Calculated properties

With HISS, we obtain for Ge1 Li2 S1 Se2 (space group No. 36) a calculated smallest direct gap of 3.445 eV.
Calculations on GeSSe (space group Pmn21) with mTASK yield a calculated smallest direct gap of 0.888 eV.
Calculations on Be1 Se2 Zn1 (space group No. 115) with r2SCAN50 yield a calculated smallest direct gap of 6.069 eV.
Calculations on ZnSiN2 (space group I-42d) (at 2.5 GPa) with HSE yield a calculated smallest direct gap of 4.832 eV.